Computed values

1. copper indium diselenide (R3m), germanium at the indium position, 1 in 7: PBE+D3(BJ) electronic density of states near the Fermi level (within about 0.4 eV) 0.173 states/eV per atom
2. gold (I4/mmm), neutral interstitial carbon atom, under +1.6% of biaxial strain in the (001) plane, 27-atom cell: DFT-PBEsol electronic density of states near the Fermi level (within about 0.4 eV) 0.323 states/eV per atom
3. PtBi2 (P31m): DFT-PBEsol electronic density of states near the Fermi level (within about 0.4 eV) 0.416 states/eV per atom
4. ordered Sn0.5Si3.5GeC3 (Pm), iron at the silicon position (site 4 of 7), 1 in 14: DFT-r2SCAN electronic density of states near the Fermi level (within about 0.4 eV) 0.104 states/eV per atom, spin polarization around the Fermi energy -15.39 %, total spin magnetic moment of the cell 2.966 μ_B, maximum local spin moment 2.404 μ_B
5. Cu1 Rh2 Se4 (I4_1/amd), neutral vacancy on the copper sublattice, 28-atom cell: DFT-PBEsol electronic density of states near the Fermi level (within about 0.4 eV) 0.500 states/eV per atom
6. NbW2MoSe8 (Pmm2), neutral W vacancy (site 1 of 2), 24-atom cell: GFN1-xTB (tight binding) electronic density of states near the Fermi level (within about 0.4 eV) 0.777 states/eV per atom
7. Ge2 Mo1 Si4 W2 (Cm): DFT-PBE electronic density of states near the Fermi level (within about 0.4 eV) 0.178 states/eV per atom
8. Mo1 S2 Se2 V1 (P3m1), neutral interstitial hydrogen atom, 24-atom cell: optB86b-vdW electronic density of states near the Fermi level (within about 0.4 eV) 0.257 states/eV per atom, spin polarization around the Fermi energy -11.93 %, total spin magnetic moment of the cell 2.113 μ_B, maximum local spin moment 0.593 μ_B
9. Sn2S2SeTe (P3m1), under -0.75% of biaxial strain in the (0001) plane (on the ordered crystal's own axes): PBE+D3(BJ) electronic density of states near the Fermi level (within about 0.4 eV) 0.272 states/eV per atom
10. In6 N5 P1 (P3m1), tin at the indium position (site 6 of 6), 16.7% Sn: PBE+D2 electronic density of states near the Fermi level (within about 0.4 eV) 0.155 states/eV per atom
11. Pb1 Si3 (R3m), phosphorus at the silicon position (next to 3 Pb and 1 Si), 1 in 21: DFT-PBEsol (remark: doubtful) electronic density of states near the Fermi level (within about 0.4 eV) 0.192 states/eV per atom
12. C3 Ge1 Si4 (P-43m), neutral vacancy on the germanium sublattice, 32-atom cell: DFT-PBE (remark: doubtful) electronic density of states near the Fermi level (within about 0.4 eV) 0.165 states/eV per atom